Simulation summary

TiO2-II(010) [Pbcn], d_slab = 5.5 Å | DFT-PBEsol | average nearest-neighbor distance: 1.831 Å | geometric slab thickness excluding atomic radii: 4.318 Å | minimum nearest-neighbour distance: 1.805 Å